Formula, Space group, System, Method, Result, observed
InP (indium phosphide), -, -, HSE06@PBE, calculated Eg 1.4 eV, "band gap = 1.35 eV (sphalerite, at Γ)"
Li2ScBiS4, C2/m, "(010) surface, 3.8 Å film", DFT-PBEsol, specific surface energy 0.5 J/m², -